compound, space group, theory, DOS at the Fermi level (SOC included) [per eV per atom]
La₅Ni₂Au₂, "Cmce, no. 64", r²SCAN, 0.99